bare NiAl(110), reaction Hf(NMe2)4 → C8H23HfN4* + H* (by C-H scission; Hf(NMe2)4 = tetrakis(dimethylamido)hafnium) at a full inhibitor layer of butanethiol (bound by BuSH → C4H9S* + ½ H2; 6.5 per nm²), less one molecule per cell,, 0.92 nm² cell, gas at 10 Pa by transition-state theory on r²SCAN+rVV10 (remark: not checked against measurements; a lower path may exist; a surface atom is drawn up, over an unknown barrier; from a constrained structure, not a true saddle; the reference layer relaxed to a lower form; with estimated vibrations) => base-10 logarithm of the Arrhenius A factor for reaction from the adsorbed precursor state in s⁻¹ at 250 °C 8.6, base-10 logarithm of the unimolecular rate constant from the adsorbed state in s⁻¹ at 250 °C -36.4
amorphous SiO2 with 4.1 OH per nm², Si(NCO)4 adsorbed on a full inhibitor layer of (dimethylamino)trimethylsilane (bound by SiMe3(NMe2) + H* → SiC3H9* + C2H7N; 2.8 per nm²), less one molecule per cell,, 1.45 nm² cell by transition-state theory on optB88-vdW//r²SCAN+rVV10 (remark: not checked against measurements; one patch of a glass that a learned potential made; the slab has a lower form; with estimated vibrations) => Arrhenius Ea for molecular desorption at 250 °C 0.99 eV, log10[k_des,mol (s⁻¹)] at 150 °C 6.0, log10[k_des,mol (s⁻¹)] at 250 °C 8.3, log10[k_des,mol (s⁻¹)] at 350 °C 9.8
clean Ru(0001) surface, H2O adsorbed on a full inhibitor layer of 2,2,6,6-tetramethyl-3,5-heptanedione (enol) (bound by Hthd → C11H19O2* + ½ H2; 1.9 per nm²), in-plane cell area 1.57 nm² by rev-vdW-DF2//r²SCAN+rVV10 (remark: r2SCAN+rVV10 missed its lab check on layers' densities and losses; the reference surface relaxed to a lower form) => adsorption energy for molecular (undissociated) adsorption, negative if favourable -1.19 eV
amorphous HfO2 with 6.7 F per nm², reaction F* + Hf(NEtMe)4 → NEtMe* + HfF(NEtMe)3 (Hf(NEtMe)4 = tetrakis(ethylmethylamido)hafnium), 1.19 nm² cell, gas at 10 Pa by transition-state theory on optB88-vdW//r²SCAN+rVV10 (remark: r2SCAN+rVV10 missed its lab check on sticking probabilities; a higher saddle may lie on the way; crowded by its periodic images; one patch of a glass that a learned potential made; the product can fall back, so it assumes a further step that takes 1 s; the slab has a lower form) => log₁₀ of the net reaction rate per surface site (s⁻¹) at 150 °C, side reactions ignored -3.9, log₁₀ of the net reaction rate per surface site (s⁻¹) at 250 °C, side reactions ignored 0.4, log₁₀ of the net reaction rate per surface site (s⁻¹) at 350 °C, side reactions ignored 3.6, log₁₀ of the net reaction rate per surface site (s⁻¹) at 450 °C, side reactions ignored 3.9
bare (100) face of TiN, reaction [C5H7N2]* + Mo(CO)6 → [C5H7N2]Mo(CO)5* + CO at a full inhibitor layer of 1,3-dimethylimidazol-2-ylidene (bound by IMe → C5H7N2* + ½ H2; 3.4 per nm²), in-plane cell area 1.78 nm² by rev-vdW-DF2//r²SCAN+rVV10 (remark: not checked against measurements; from a constrained structure, not a true saddle; its electronic state is in doubt; the adsorbed precursor is ionized, so this holds only at about one per cell) => activation barrier from the adsorbed state 3.47 eV
amorphous Ta2O5 with adsorbed O-Ru(EtCp)* (OH density 4.7 per nm²) from the reaction of Ru(EtCp)(NC4H4) with O-H* that releases pyrrole (C4H4NH), reaction Ru(EtCp)* + H2 → RuH* + EtCpH, in-plane cell area 1.27 nm², pressure of the gas 10 Pa by transition-state theory on r²SCAN+rVV10 (remark: not checked against measurements; a lower path may exist; one patch of a glass that a learned potential made; the slab has a lower form) => activation energy for reaction out of the adsorbed state from the Arrhenius equation at 250 °C 1.38 eV, base-10 logarithm of the Arrhenius A factor for reaction from the adsorbed precursor state in s⁻¹ at 250 °C 12.6, base-10 logarithm of the unimolecular rate constant from the adsorbed state in s⁻¹ at 250 °C -0.7, log10 of the rate constant of the reverse reaction in s⁻¹ at 250 °C 4.1, log10 of the forward rate per site in s⁻¹ at 250 °C, ignoring the reverse reaction -7.9
amorphous MoO3 with 4.1 OH per nm² (a model of molybdenum's native oxide), reaction Ru(cymene)(chd) → C16H21Ru* + H* (by C-H scission; Ru(cymene)(chd) = (1,3-cyclohexadiene)(p-cymene)ruthenium), 1.46 nm² cell by r²SCAN+rVV10 (remark: not checked against measurements; its electronic state is in doubt; one patch of a glass that a learned potential made) => ΔE_rxn (separated reactants → adsorbed products, surface annealed) -1.82 eV
clean Cu(100) surface, tricarbonyl(trimethylenemethane)ruthenium adsorbed on a full inhibitor layer of butanethiol (bound by BuSH → C4H9S* + ½ H2; 5.9 per nm²), less one molecule per cell,, in-plane cell area 1.01 nm², pressure of the gas 10 Pa by transition-state theory on optB88-vdW//r²SCAN+rVV10 (remark: not checked against measurements; the reference layer relaxed to a lower form; with estimated vibrations) => log10 of the equilibrium fractional coverage of the molecular (non-dissociated) precursor state at 250 °C, ignoring its reactions -9.3
bare W(110), reaction Hf(NMe2)4 → C8H23HfN4* + H* (by C-H scission; Hf(NMe2)4 = tetrakis(dimethylamido)hafnium) at a full inhibitor layer of tris(dimethylamino)(methyl)silane (bound by SiMe(NMe2)3 → SiC5H15N2* + C2H6N*; 1.3 per nm²), 1.48 nm² cell, gas at 10 Pa by transition-state theory on optB88-vdW//r²SCAN+rVV10 (remark: not checked against measurements; an unconfirmed saddle; the inhibitors move aside, over an unknown barrier; with estimated vibrations) => activation energy for reaction out of the adsorbed state from the Arrhenius equation at 250 °C 1.74 eV, base-10 logarithm of the unimolecular rate constant from the adsorbed state in s⁻¹ at 250 °C -8.3, base-10 logarithm of the reactive sticking coefficient, 250 °C -18.1
H-passivated Ge(100)-2×1 with each dimer atom bonded to one H, AsH3 adsorbed, in-plane cell area 1.28 nm² by transition-state theory on ωB97M-V//r²SCAN+rVV10 (remark: not checked against measurements) => log10[k_des,mol (s⁻¹)] at 150 °C 12.1, log10[k_des,mol (s⁻¹)] at 250 °C 12.5, log10[k_des,mol (s⁻¹)] at 350 °C 12.8, log10[k_des,mol (s⁻¹)] at 450 °C 13.0
bare Pt(111), methoxo(methyl)bis(methylcyclopentadienyl)hafnium adsorbed, 1.07 nm² cell by r²SCAN+rVV10 (remark: its electronic state is in doubt) => adsorption energy for molecular (undissociated) adsorption, negative if favourable -2.12 eV
Si0.5Ge0.5(100):OH,H with OH on Si and H on Ge in each dimer, alternating sides along the row, HfCl4 adsorbed on a full inhibitor layer of (dimethylamino)trimethylsilane (bound by SiMe3(NMe2) + H* → SiC3H9* + C2H7N; 3.3 per nm²), less one molecule per cell,, in-plane cell area 1.22 nm² by transition-state theory on ωB97M-V//r²SCAN+rVV10 (remark: not checked against measurements; one random arrangement of the alloy; with estimated vibrations) => Arrhenius Ea for molecular desorption at 250 °C 1.34 eV, log10[k_des,mol (s⁻¹)] at 150 °C 2.0, log10[k_des,mol (s⁻¹)] at 250 °C 5.0, log10[k_des,mol (s⁻¹)] at 350 °C 7.1